[optB86b-vdW] TiMo4AlC2 [P-6m2] (remark: doubtful: it includes the strain energy of another functional's geometry): formation energy per atom = -0.16 eV/atom
[r2SCAN+SOC] SrMg5 [P6/mmm]: formation energy per atom = -0.05 eV/atom